Calculated properties

* Ge (germanium) (Fd-3m, no. 227), Ni interstitial at the 30° Shockley partial dislocation, Burgers vector 1/6⟨112⟩, line along ⟨110⟩, glide plane (111), core structure: glide set, with its core atoms paired along the line, one defect per 16.1 Å of line: HSE06 on r2SCAN geometries (remark: not checked against measurements; an electronic state is unsure) most stable charge state at the dislocation core with the Fermi level at mid-gap 0.00 e, ground-state charge of the defect in bulk material away from the dislocation, EF at the middle of the band gap 0.00 e